DFT results

Formula & Space group & Functional & Remark & ΔE vs. F$\bar{4}$3m order [meV per atom] \\
\hline
CdScPdNi & P4/nmm & PET-OMat-S (machine-learned potential) & - & 14.06 \\
MgScRhPt & P4/nmm & SG4 & doubtful & -13.32 \\
MgIrAgIn & P$\bar{4}$2m & MS-PBEl & doubtful: it includes the strain energy of another functional's geometry & -6.838 \\
ZrNH & P4$_2$22 & DFT-LDA & doubtful: it includes the strain energy of another functional's geometry & 240.5 \\